Simulation summary

Formula & Symmetry & System & Method & Remark & Result \\
\hline
orthorhombic LiAg7Cr8Zr8S32 & Fmm2 & - & r2SCAN & - & formation energy per atom -1.23 eV per atom \\
Ba24Nb15O60(SeO4) & R3m & - & r2SCAN & - & mean atomic volume 17.4 A^3/atom \\
Ca8In15SbO32 & R-3m & - & r²SCANh & - & magnetic moment 0.00 μ_B/atom \\
tetragonal NbPd9Cd2 & P4/mmm & - & r2SCAN & - & crystal density 11.25 g/cc; cohesive energy 4.16 eV per atom; total density of states (TDOS) at E_F 0.576 per eV per atom \\
tetragonal Al4C2SeS & I-4 & Mn dopant on an Al site & r²SCAN, against HSE06's band edges & - & donor ionization energy 1.35 eV; defect acceptor level above the valence band edge 1.66 eV; deepest defect level measured from the nearest band edge 0.94 eV; peak emission energy E_em of the defect 0.95 eV; classical capture barrier 0.56 eV \\
1T-HfSe2 & P-3m1 & (0001)-oriented surface & r²SCAN+rVV10 & - & ionization potential 5.87 eV \\
cubic HfRh3B & Pm-3m & (111)-oriented surface & r²SCAN+rVV10 & - & E_surf 2.57 J/m² \\
trigonal ScGa35Se36 & P3m1 & - & HSE06+D3 & - & theoretical band gap with SOC 1.63 eV; crystal density 5.17 g/cc; formation energy with respect to competing phases 30 meV atom⁻¹ \\
Ca2Ni16Ga & R3m & (0001) surface & r2SCAN & - & E_surf 1.86 J/m² \\
monoclinic Zr8N7 & C2/m & interstitial He atom & r2SCAN & - & He binding energy (one added atom) -3.18 eV; volume change on inserting one He atom 4.0 Å3; net spin moment change of the simulation cell after inserting one helium atom 0.00 Bohr magnetons \\
monoclinic Rb2WO4 & C2/m & (001)-oriented surface & r²SCAN+rVV10 & about 1.8 eV less on a face of like energy & electron affinity E_ea calculated with a semilocal XC functional 1.56 eV; ionisation energy I at the semilocal level 6.79 eV \\
shortite Na2Ca2(CO3)3 & - & - & r²SCAN+rVV10 & - & elastic shear modulus 38 GPa; elastic modulus (E) 97 GPa \\
triclinic Fe17O18 & P-1 & - & r²SCAN+U & - & crystal density 5.67 g/cc; formation energy with respect to competing phases 32 meV atom⁻¹ \\
HgCd2Te3 & Cc & - & the study of doping limits (r²SCAN+rVV10, against HSE06's band edges) & - & n-type pinning energy below the CBM -0.16 eV; p-type Fermi level limit above E_v -0.24 eV; lower of the n-type and p-type doping limits -0.24 eV \\
orthorhombic Zr2TiO6 & Pbcn & - & r²SCAN+rVV10 & - & crystal density 5.56 g/cc; formation energy with respect to competing phases 11 meV atom⁻¹; cohesive energy 7.43 eV per atom \\
monoclinic AgCdInS3 & Cm & (100)-oriented surface & r²SCAN+rVV10 & may be polar & E_surf 0.66 J/m² \\